When SrMg2Ag2 (I4/mmm, No. 139) is calculated with rev-vdW-DF2 (remark: doubtful: it includes the strain energy of another functional's geometry), the formation energy is -0.26 eV per atom.